At the WC level, Ba4Zn3Al in Pmm2, no. 25 (remark: doubtful: it includes the strain energy of another functional's geometry) shows a formation energy from the elements of -0.1 eV/atom.

At the optPBE-vdW level, BaIr2Ga5 in Immm, no. 71 shows a formation energy from the elements of -0.5 eV/atom.

According to GGA-PBEsol, Sn2HgZn2Se5 in R3m has a formation energy from the elements of -0.3 eV/atom.

According to r²SCAN, FeCo9Ni2 in P3m1 has a formation energy from the elements of 0.0 eV/atom.

According to HSE, TiPt3Ag2 in Cmmm, no. 65 has a formation energy from the elements of -0.5 eV/atom.

At the MACE-MPA-0 (machine-learned potential) level, Al3B3As4Sb2 in P3m1, no. 156 shows a formation energy from the elements of 0.1 eV/atom.

At the PET-OMAD-S (machine-learned potential) level, Sc3Pd2Sn4 in P-6 shows a formation energy from the elements of -0.7 eV/atom.

According to WC, Mn2RuGa in P4/mmm, no. 123 (remark: not the ground state) has a formation energy from the elements of 0.0 eV/atom.

At the HSE level, Co4Pt5Cu in P4/mmm, no. 123 (remark: doubtful: it includes the strain energy of another functional's geometry) shows a formation energy from the elements of -0.4 eV/atom.

At the GGA-PBEsol level, CuBi2S4 in C2/m, no. 12 shows a formation energy from the elements of -0.3 eV/atom.

At the SevenNet-l3i5 (machine-learned potential) level, ZrMo3S2Te6 in P3m1, no. 156 (remark: doubtful: it includes the strain energy of another functional's geometry) shows a formation energy from the elements of -0.5 eV/atom.

At the r²SCAN-L level, Sr4SSe3 in P4/mmm (remark: doubtful: it includes the strain energy of another functional's geometry) shows a formation energy from the elements of -2.3 eV/atom.

At the GGA-PBEsol level, Ag3PtCu2Al10 in Amm2, no. 38 shows a formation energy from the elements of -0.1 eV/atom.

At the optB88-vdW level, LiNbTe2 in P6_3/mmc, no. 194 shows a formation energy from the elements of -0.7 eV/atom.

At the BLYP level, TaAg in P4/nmm shows a formation energy from the elements of 0.3 eV/atom.

At the GGA-PBEsol level, NaBaZrNbO6 in F-43m shows a formation energy from the elements of -3.0 eV/atom.